{"formula": "gas-phase reaction [InCl2Br]2 → 2 InCl2Br", "xc": "r2SCAN-D4//PBE0-D3(BJ)", "dissociation enthalpy ΔH at 298 K [kJ mol⁻¹]": 124.4}
{"formula": "SiCH3* + H* → Si* + CH4* on PtSi(011) (Si termination, cell with b < a < c)", "xc": "harmonic transition-state theory on rev-vdW-DF2", "remark": "this method missed its lab check on barriers", "log10 of the forward rate constant in site⁻¹ s⁻¹ at 200 °C and unit coverages": -7.9, "log10 of the forward rate constant in site⁻¹ s⁻¹ at 300 °C and unit coverages": -4.3, "log10 of the forward rate constant in site⁻¹ s⁻¹ at 400 °C and unit coverages": -1.8, "base-10 logarithm of the per-site reverse rate constant in s⁻¹ at 300 °C and unit coverages": 0.0}
{"formula": "IGZO (ZnInGaO4)", "sg": "R3m", "case": "S replacing O (S_O), site 3a, local environment Ga: 1, Zn: 3, mean bond length at the site 1.98 Å", "xc": "hybrid DFT (HSE06)", "remark": "an unsure finite-size correction; the host's gap may be too narrow", "(6+/0) thermodynamic transition level above the valence band edge [eV]": 1.11, "(6+/0) thermodynamic transition level below the conduction band edge [eV]": 1.93}
{"formula": "intermediate of the gas-phase addition Ta((CH3)3CN)(N(CH3)2)3 + BH3 → TaH(BH2NC(CH3)3)(N(CH3)2)3", "case": "singlet state, after bond formation but before bond cleavage", "xc": "PW6B95-D3(BJ)//ωB97X-D3(BJ)", "remark": "not checked against measurements", "enthalpy relative to the separated reactants at 298 K [kJ mol⁻¹]": -175.4}